Computed values

With GGA-PBE, we obtain for alpha-WO₃ in No. 129 (+3% shear deformation between [001] and [110]) (remark: doubtful) a minimum first-shell distance around W of 1.769 Å. With GGA-PBEsol, we obtain for monoclinic TaW₅Mo₂ in No. 6 a minimum first-shell distance around W of 2.703 Å and a maximum distance from W to its first-shell neighbors of 2.777 Å. Calculations on monoclinic Ta₄WTiC₆ in No. 12 with r2SCAN meta-GGA yield a minimum first-shell distance around W of 2.210 Å and a maximum distance from W to its first-shell neighbors of 2.245 Å. With rev-vdW-DF2, we obtain for WGeSiO6 in P2 a minimum first-shell distance around W of 1.751 Å and a maximum distance from W to its first-shell neighbors of 1.847 Å. Calculations on SnWO5 in Pm (+5.4% shear strain between [100] and [010]) with GGA-PBE yield a minimum first-shell distance around W of 1.808 Å and a maximum distance from W to its first-shell neighbors of 2.074 Å. Calculations on ZrWMo2Se2Te6 in Pm with rev-vdW-DF2 yield a minimum first-shell distance around W of 2.574 Å and a maximum distance from W to its first-shell neighbors of 2.794 Å. With GGA-PBE, we obtain for monoclinic WTiV₂O₈ in No. 10 a minimum first-shell distance around W of 1.928 Å and a maximum distance from W to its first-shell neighbors of 2.017 Å. Calculations on monoclinic W₃MoS₂Se₆ in No. 6 with PBE+D3(BJ) yield a minimum first-shell distance around W of 2.397 Å and a maximum distance from W to its first-shell neighbors of 2.539 Å. Calculations on monoclinic ordered WS₀.₅Se₁.₅ in No. 12 with r²SCAN+D3(BJ) yield a minimum first-shell distance around W of 2.405 Å and a maximum distance from W to its first-shell neighbors of 2.535 Å. Calculations on NbWSi4 in P21/m with GGA-PBEsol yield a minimum first-shell distance around W of 2.623 Å and a maximum distance from W to its first-shell neighbors of 2.668 Å. With GGA-PBE, we obtain for monoclinic WCrB₈ in No. 12 a minimum first-shell distance around W of 2.182 Å and a maximum distance from W to its first-shell neighbors of 2.316 Å. Calculations on Al2WMo in C2/m with r2SCAN meta-GGA yield a minimum first-shell distance around W of 2.690 Å and a maximum distance from W to its first-shell neighbors of 3.273 Å.